1. monoclinic Ge1 La3 N1 [No. 12], neutral point defect v<sub>La</sub> (13-fold site), cell size N<sub>atoms</sub> = 30: DFT (r2SCAN) greatest distance moved by any host atom 0.984 Å
2. monoclinic Sc1 Zr4 [No. 12], neutral point defect Zr<sub>i</sub>, cell size N<sub>atoms</sub> = 30: DFT (r2SCAN) greatest distance moved by any host atom 2.140 Å
3. orthorhombic Ir4 La3 P4 [No. 71], neutral point defect La<sub>i</sub>, cell size N<sub>atoms</sub> = 33: DFT (r2SCAN) greatest distance moved by any host atom 1.339 Å
4. tetragonal Ge2 Mo5 Ti1 [No. 115], neutral point defect v<sub>Mo</sub> (next to 2 Ti), cell size N<sub>atoms</sub> = 32: DFT (r2SCAN) greatest distance moved by any host atom 0.118 Å
5. orthorhombic Al3 Co6 Ni2 Rh1 [No. 69], neutral point defect v<sub>Al</sub> (next to 8 Co, 3 Ni and 1 Rh), cell size N<sub>atoms</sub> = 36: DFT (r2SCAN) (remark: doubtful: the cells may differ in a second way, such as a distortion that only some of them made, so their differences needn't come from the stated change) greatest distance moved by any host atom 0.384 Å
6. tetragonal Mg1 Si3 Sr2 Zn4 [No. 115], neutral point defect N<sub>i</sub>, cell size N<sub>atoms</sub> = 30: DFT (r2SCAN) greatest distance moved by any host atom 0.598 Å
7. wolframite-type iron(III) vanadate, neutral point defect O<sub>i</sub>, cell size N<sub>atoms</sub> = 24: DFT (r2SCAN) (remark: not the ground state) greatest distance moved by any host atom 0.758 Å
8. hexagonal ordered Li<sub>3</sub>As<sub>0.5</sub>Sb<sub>0.5</sub> [No. 187], neutral point defect O<sub>i</sub>, cell size N<sub>atoms</sub> = 24: DFT (PBEsol) greatest distance moved by any host atom 1.070 Å
9. rhombohedral Ca2 Pt3 Zn1 [No. 166], neutral point defect N<sub>i</sub>, cell size N<sub>atoms</sub> = 24: DFT (r2SCAN) greatest distance moved by any host atom 0.404 Å
10. rhombohedral Mg2 Pb5 S4 Se3 [No. 160], neutral point defect Se<sub>i</sub>, cell size N<sub>atoms</sub> = 42: hybrid DFT (HSE06) greatest distance moved by any host atom 0.962 Å
11. CaRuPtSi2 [I-4m2], neutral Ca interstitial, 25-atom cell: DFT (r2SCAN) greatest distance moved by any host atom 1.111 Å
12. tetragonal Ag1 Al7 Ca2 [No. 99], neutral point defect C<sub>i</sub>, cell size N<sub>atoms</sub> = 40: DFT (r2SCAN) greatest distance moved by any host atom 0.209 Å
13. ZrPS [C2/m], neutral Zr interstitial, 30-atom cell: DFT (r2SCAN) greatest distance moved by any host atom 0.371 Å
14. trigonal Cs1 F6 Rb1 Te1 [No. 143], neutral point defect F<sub>i</sub>, cell size N<sub>atoms</sub> = 27: hybrid DFT (HSE06) greatest distance moved by any host atom 1.815 Å
15. orthorhombic Ga1 Sr1 Zn1 [No. 44], neutral point defect Ar<sub>i</sub>, cell size N<sub>atoms</sub> = 24: DFT (r2SCAN) greatest distance moved by any host atom 0.451 Å
16. orthorhombic Co3 Ir1 Si2 [No. 26], neutral point defect O<sub>i</sub>, cell size N<sub>atoms</sub> = 24: DFT (r2SCAN) greatest distance moved by any host atom 0.701 Å
17. Zr3Pt4Si4 [Immm], neutral Pt interstitial, 33-atom cell: DFT (r2SCAN) greatest distance moved by any host atom 0.959 Å
18. K2ZrF6 [C2/c], neutral K interstitial, 54-atom cell: hybrid DFT (HSE06) greatest distance moved by any host atom 0.908 Å
19. triclinic Ag7 Al1 [No. 2], neutral point defect N<sub>i</sub>, cell size N<sub>atoms</sub> = 24: DFT (r2SCAN) greatest distance moved by any host atom 0.315 Å
20. orthorhombic Cd6 S1 Se2 Te3 [No. 21], neutral point defect F<sub>i</sub>, cell size N<sub>atoms</sub> = 24: DFT (r2SCAN) greatest distance moved by any host atom 0.239 Å
21. cubic C1 Rh3 Sc1 [No. 221], neutral point defect O<sub>i</sub>, cell size N<sub>atoms</sub> = 35: DFT (r2SCAN) greatest distance moved by any host atom 0.341 Å
22. Tl2PdCuF6 [I4/mmm], neutral F interstitial, 30-atom cell: DFT (PBEsol) greatest distance moved by any host atom 0.814 Å
23. trigonal Ba2 Pt3 Zn6 [No. 157], neutral point defect Zn<sub>i</sub>, cell size N<sub>atoms</sub> = 33: DFT (r2SCAN) greatest distance moved by any host atom 2.196 Å
24. orthorhombic Co3 Ge2 Ru3 Si4 [No. 38], neutral point defect Co<sub>Si</sub> (next to 4 Co, 2 Ge, 4 Ru and 4 Si), cell size N<sub>atoms</sub> = 36: DFT (r2SCAN) greatest distance moved by any host atom 0.095 Å